## Ga2TeSe in P-6m2, -2.4% biaxial strain in the (0001) plane
PBE+D3(BJ) results
lowest zone-center optical phonon frequency (negative if imaginary): 18.32 cm^-1

## 2H-tungsten(IV) selenide, -0.75% (0001) biaxial strain
PBE+D3(BJ) results
lowest zone-center optical phonon frequency (negative if imaginary): 27.40 cm^-1

## orthorhombic tungsten molybdenum silicide W2MoSi6 in C222, No. 21, +2% biaxial strain parallel to (001), zero out-of-plane strain
DFT-PBEsol results
lowest zone-center optical phonon frequency (negative if imaginary): 147.9 cm^-1

## hexagonal zirconium tantalum indium carbide ZrTaInC in P-6m2, No. 187
PET-OMat-S (machine-learned potential) results
lowest zone-center optical phonon frequency (negative if imaginary): 52.77 cm^-1

## orthorhombic InAlPSb in Pmm2, No. 25, -1% uniaxial strain parallel to [001]
DFT (LDA) results
lowest zone-center optical phonon frequency (negative if imaginary): 64.63 cm^-1

## trigonal potassium fluorogermanate, ε = +1% along [0001], all other strain components zero
DFT-PBEsol results
lowest zone-center optical phonon frequency (negative if imaginary): 73.61 cm^-1
relative permittivity εr (electronic contribution, averaged over directions): 2.093
static refractive index n(0) averaged over directions: 1.447
ne − no: -0.014
observed: unstrained K2GeF6 (P-3m1): refractive index 1.383 (at 589 nm, middle principal value)

## MoS2 (molybdenum(IV) sulfide), isolated sheet
DFT-PBE results
lowest zone-center optical phonon frequency (negative if imaginary): 274.2 cm^-1

## Ni3Si in Pm-3m, +3.6% biaxial strain in the (111) plane, other dimensions held
PET-OMat-S (machine-learned potential) results
lowest zone-center optical phonon frequency (negative if imaginary): 146.2 cm^-1

## monoclinic Ru-Co-Al compound Ru3Co2Al5 in C2/m, No. 12
PET-OMat-S (machine-learned potential) results
lowest zone-center optical phonon frequency (negative if imaginary): 140.1 cm^-1

## ReSeTe, isolated sheet
PET-OMat-S (machine-learned potential) results
lowest zone-center optical phonon frequency (negative if imaginary): 133.2 cm^-1

## orthorhombic ordered GaP0.25As0.75 in Pmm2, No. 25
MACE-MPA-0 (machine-learned potential) results
lowest zone-center optical phonon frequency (negative if imaginary): 73.50 cm^-1

## hexagonal sodium niobium selenide NaNbSe2 in P63/mmc, No. 194
DFT-PBEsol results
lowest zone-center optical phonon frequency (negative if imaginary): 39.61 cm^-1